hexagonal Ga2CuAuO4 (P-6m2); DFT-PBEsol; theoretical bandgap energy 0.24 eV
monoclinic LuYSi2O7 (C2); DFT-HSE06; theoretical bandgap energy 6.57 eV
orthorhombic ordered Mg0.4Cd0.6S (Imm2), -1% biaxial strain parallel to (100); mTASK; theoretical bandgap energy 3.77 eV
cubic ZnCuPtSc (F-43m); DFT-PBEsol; theoretical bandgap energy 0.00 eV
rhombohedral AlV3Nb2 (R-3m), -2.4% biaxial strain parallel to (11-20); DFT-HSE06; theoretical bandgap energy 0.00 eV
tetragonal ZnMgSrN2 (I4mm); DFT-r2SCAN; theoretical bandgap energy 0.35 eV
hexagonal V2CGe (P63/mmc); LDA (VWN); theoretical bandgap energy 0.00 eV; vs observed: band gap = 0 eV (MAX phase, a metal, no gap)
trigonal YCdRbF6 (P312); DFT-HSE06; theoretical bandgap energy 7.21 eV
tetragonal Li4OBrI (I4mm); DFT (LDA); theoretical bandgap energy 4.12 eV
rhombohedral SnCuAsSb (R3m); DFT-HSE06; theoretical bandgap energy 0.00 eV
hexagonal BaRbSb (P63/mmc); DFT-HSE06; theoretical bandgap energy 0.90 eV
tetragonal ScY3Mg2 (P4/mmm), under uniaxial strain of -3% in the [100] direction; DFT-HSE06; theoretical bandgap energy 0.00 eV
orthorhombic In2O3 (Pnnm); DSH; theoretical bandgap energy 3.41 eV; vs observed: In2O3 (Ia-3): band gap = 2.7 eV
GaP; DFT-HSE06; theoretical bandgap energy 2.28 eV; vs observed: band gap = 2.24 eV (300 K)
orthorhombic Mg2CdSSe2 (Imm2); PBEsol+U; theoretical bandgap energy 1.92 eV
trigonal ordered HfS1.5Se0.5 (P-3m1); HSE06+D3(BJ); theoretical bandgap energy 1.22 eV